Calculated properties

## strontium zinc oxysulfide (SrZnOS) [Cmcm, #63]
PBEsol results
hole effective mass (harmonic mean over directions): 0.597 m_e
G_H: 41.06 GPa
Hill Young's modulus E_H: 103.9 GPa

## beta-silicon nitride, In_Si, 1 in 12
PBEsol results
remark: doubtful: the moment doesn't fit the electron count, so bands are partly filled on this k-mesh
total magnetic moment per cell: 0.666 Bohr magnetons
largest on-site spin moment: 0.135 Bohr magnetons